Calculated properties

| Compound | Symmetry | Case | Theory | Remark | Result |
|---|---|---|---|---|---|
| 4H polytype of SiC containing 10^17 B dopant atoms/cm³ after growth at 1200 °C with anion share 1 | - | - | VASP (PBEsol) | - | log10 of the holes per cm³ 16.73; acceptor level 0.160 eV; supersaturation -0.547 eV |
| ordered As2Te0.5Se2.5 | #4 | - | r2SCAN+rVV10 | - | density 5.07 g/cm³; energy above competing phases -1 meV/atom; cohesive energy 2.94 eV/atom |
| LaCo2B2C | I4/mmm | (001) surface | r2SCAN | - | surface energy 1.72 J/m2 |
| L12 Au3Pt | - | (111) facet | r2SCAN+rVV10 | - | surface energy 1.41 J/m2 |
| cubic GaN, doped with 10^15.5 cm⁻³ Mg, grown at 750 °C with anion share 1 | - | - | VASP (PBEsol) | - | acceptor level 0.127 eV |
| ZrCu2GeS4 | #6 | - | PBE | - | net moment 0.00 μB/atom |
| AuLa2O2 | #139 | - | r2SCAN+rVV10 | - | density 8.07 g/cm³; cohesive energy 6.37 eV/atom; states at Fermi level 0.282 per eV per atom |
| Si, doped with 10^19.47 cm⁻³ Ga, grown at 1000 °C | - | - | Our DFT code (r2SCAN) | an upper limit | log10 of the compensating charge per cm³ 12 |
| layer of lonsdaleite-structure carbon of thickness 10 µm containing 5×10¹⁵ dopant atoms per cm³ | - | - | VASP (PBE) | - | breakdown voltage 2600 V; field at which electrons ionise 10⁴ times per cm 7.47 MV/cm; holes' ionisation threshold 6.47 eV |
| Ga3Mg4B6 | #47 | - | r2SCAN | - | density 3.69 g/cm³; energy above competing phases 63 meV/atom; cohesive energy 4.14 eV/atom; states at Fermi level 0.25 per eV per atom |
| Si: silicon with 3 N added, in charge state −1, structure e4231c | - | - | Our DFT code (PBEsol) | - | energy from the start -4.64 eV |
| neutral VV center in 3C-SiC with Ge at the side site and Sn at the back site under (−1, +2, −2)% strain | - | - | VASP (PBE) | - | zero-field splitting D 1488 MHz; contact coupling a of ¹³C at C1 99.0 MHz; dipolar coupling b of ¹³C at C1 18.4 MHz |